DFT results

According to r2SCAN+rVV10, TiCuBi2S5 (Cmc21) has a DOS-weighted average of E − E_F over occupied Ti 3d states of -3.33 eV, a per-atom electron population of the occupied S(3p) states of 4.7 and a DOS-weighted average of E − E_F over occupied S 3p states of -3.99 eV.
At the r2SCAN+rVV10 level, Ti2SbSe6 (C2/m) shows a DOS-weighted average of E − E_F over occupied Se 4p states of -2.72 eV.
At the r2SCAN+rVV10 level, RhIn10S10 (Pbam) shows a DOS-weighted average of E − E_F over occupied S 3p states of -3.03 eV.
According to r2SCAN+rVV10, PtAsSe4 (C2/m) has a DOS-weighted average of E − E_F over occupied Se 4p states of -3.44 eV.
According to r2SCAN+rVV10, La6SbAs2P3 (C2/m) has a DOS-weighted average of E − E_F over occupied Sb 5p states of -1.41 eV, a per-atom electron population of the occupied As(4s) states of 1.6, a DOS-weighted average of E − E_F over occupied As 4s states of -9.55 eV, a per-atom electron population of the occupied As(4p) states of 3.9, a DOS-weighted average of E − E_F over occupied As 4p states of -1.53 eV and a per-atom electron population of the occupied P(3p) states of 4.0.
At the r2SCAN meta-GGA level, NpNiLiS3 (P21/m) shows a DOS-weighted average of E − E_F over occupied S 3p states of -3.44 eV.
According to r2SCAN+rVV10, La5RhS4 (I4/mmm) has a DOS-weighted average of E − E_F over occupied S 3p states of -4.57 eV.
At the r2SCAN+rVV10 level, BiLa6As4 (Cmcm) shows a DOS-weighted average of E − E_F over occupied Bi 6p states of -2.36 eV, a per-atom electron population of the occupied As(4s) states of 1.5, a DOS-weighted average of E − E_F over occupied As 4s states of -10.40 eV, a per-atom electron population of the occupied As(4p) states of 3.7 and a DOS-weighted average of E − E_F over occupied As 4p states of -2.49 eV.
At the r2SCAN meta-GGA level, Nb4Ti2C3P3 (C2/c) shows a DOS-weighted average of E − E_F over occupied P 3p states of -3.98 eV.
At the r2SCAN+rVV10 level, La3As2Te (P-3m1) shows a DOS-weighted average of E − E_F over occupied As 4p states of -2.49 eV, a per-atom electron population of the occupied Te(5s) states of 1.6, a DOS-weighted average of E − E_F over occupied Te 5s states of -11.94 eV, a per-atom electron population of the occupied Te(5p) states of 4.5 and a DOS-weighted average of E − E_F over occupied Te 5p states of -3.65 eV.
At the r2SCAN meta-GGA level, Ag2LaAs2 (I4/mmm) shows a DOS-weighted average of E − E_F over occupied As 4s states of -11.00 eV, a per-atom electron population of the occupied As(4p) states of 3.8 and a DOS-weighted average of E − E_F over occupied As 4p states of -3.16 eV.
According to r2SCAN+rVV10, Am2CuFrS4 (Cmcm) has a DOS-weighted average of E − E_F over occupied S 3p states of -3.00 eV.
At the r2SCAN+rVV10 level, CeAg2SnBr8 (P2/m) shows a DOS-weighted average of E − E_F over occupied Sn 5s states of -5.86 eV, a per-atom electron population of the occupied Sn(5p) states of 1.6, a per-atom electron population of the occupied Br(4p) states of 5.4 and a DOS-weighted average of E − E_F over occupied Br 4p states of -2.79 eV.
According to r2SCAN meta-GGA, PaPdP2 (I4/mmm) has a DOS-weighted average of E − E_F over occupied P 3p states of -3.57 eV.
At the r2SCAN+rVV10 level, MnRbP2Se7 (P1) shows a DOS-weighted average of E − E_F over occupied Se 4p states of -2.93 eV.
At the r2SCAN meta-GGA level, NiSnS (Pca21) shows a DOS-weighted average of E − E_F over occupied S 3p states of -4.10 eV.
According to r2SCAN+rVV10, Cr4InAgTe8 (F-43m) has a DOS-weighted average of E − E_F over occupied Cr 3d states of -2.34 eV, a per-atom electron population of the occupied Te(5s) states of 1.8, a DOS-weighted average of E − E_F over occupied Te 5s states of -11.37 eV, a per-atom electron population of the occupied Te(5p) states of 4.5 and a DOS-weighted average of E − E_F over occupied Te 5p states of -2.94 eV.
At the r2SCAN+rVV10 level, LaBa3S4 (Cmmm) shows a DOS-weighted average of E − E_F over occupied S 3p states of -3.88 eV.
At the r2SCAN+rVV10 level, SnY6Te5 (C2/m) shows a DOS-weighted average of E − E_F over occupied Te 5s states of -12.88 eV, a per-atom electron population of the occupied Te(5p) states of 4.5 and a DOS-weighted average of E − E_F over occupied Te 5p states of -4.56 eV.
At the r2SCAN meta-GGA level, Ce3CBi (Pm-3m) shows a DOS-weighted average of E − E_F over occupied Bi 6s states of -11.23 eV, a per-atom electron population of the occupied Bi(6p) states of 3.6 and a DOS-weighted average of E − E_F over occupied Bi 6p states of -2.89 eV.
According to r2SCAN+rVV10, La2CaSr3Te6 (C2/m) has a DOS-weighted average of E − E_F over occupied Te 5p states of -3.72 eV.
At the r2SCAN meta-GGA level, Zr2SiAs3 (P-4m2) shows a DOS-weighted average of E − E_F over occupied As 4p states of -3.12 eV.
At the r2SCAN+rVV10 level, BiInY (I4/mmm) shows a DOS-weighted average of E − E_F over occupied Bi 6s states of -11.04 eV, a per-atom electron population of the occupied Bi(6p) states of 3.5 and a DOS-weighted average of E − E_F over occupied Bi 6p states of -2.42 eV.
According to r2SCAN+rVV10, SnAgCaTe3 (P21/m) has a DOS-weighted average of E − E_F over occupied Te 5s states of -11.05 eV, a per-atom electron population of the occupied Te(5p) states of 4.7 and a DOS-weighted average of E − E_F over occupied Te 5p states of -2.40 eV.
According to r2SCAN+rVV10, WNbSeS3 (Pm) has a DOS-weighted average of E − E_F over occupied S 3p states of -3.33 eV.
According to r2SCAN meta-GGA, Ni2UAs2 (P4/nmm) has a DOS-weighted average of E − E_F over occupied As 4s states of -11.96 eV, a per-atom electron population of the occupied As(4p) states of 3.6 and a DOS-weighted average of E − E_F over occupied As 4p states of -4.43 eV.
At the r2SCAN meta-GGA level, InSc4C2Sb (P-6m2) shows a DOS-weighted average of E − E_F over occupied C 2p states of -2.19 eV, a per-atom electron population of the occupied Sb(5s) states of 1.7, a DOS-weighted average of E − E_F over occupied Sb 5s states of -9.64 eV, a per-atom electron population of the occupied Sb(5p) states of 3.6 and a DOS-weighted average of E − E_F over occupied Sb 5p states of -3.17 eV.
At the r2SCAN+rVV10 level, Au2YTe3 (C2/m) shows a DOS-weighted average of E − E_F over occupied Te 5p states of -2.50 eV.
According to r2SCAN meta-GGA, CuSb2S4 (Fd-3m) has a DOS-weighted average of E − E_F over occupied S 3p states of -3.37 eV.
At the r2SCAN meta-GGA level, YPdAs (P-62m) shows a DOS-weighted average of E − E_F over occupied As 4p states of -3.77 eV.
At the r2SCAN meta-GGA level, GaSc4C2Sb (P-6m2) shows a DOS-weighted average of E − E_F over occupied C 2p states of -2.09 eV, a per-atom electron population of the occupied Sb(5s) states of 1.7, a DOS-weighted average of E − E_F over occupied Sb 5s states of -9.67 eV, a per-atom electron population of the occupied Sb(5p) states of 3.6 and a DOS-weighted average of E − E_F over occupied Sb 5p states of -3.21 eV.
According to r2SCAN+rVV10, Y8SbAs3Te4 (R-3m) has a DOS-weighted average of E − E_F over occupied Te 5p states of -4.16 eV.